Calculated properties

Calculations on cubic CsPbF$_3$ [Pm$\bar{3}$m, no. 221] (uniaxially strained by +0.5% along [001]) with CHGNet 0.3.0+D3(BJ) (machine-learned potential) (remark: without LO-TO splitting) yield an ω$_{max}$(Γ) of 204 cm^-1. Calculations on TlGaSb2 [P-4m2] with SevenNet-l3i5 (machine-learned potential) (remark: without LO-TO splitting) yield an ω$_{max}$(Γ) of 179 cm^-1.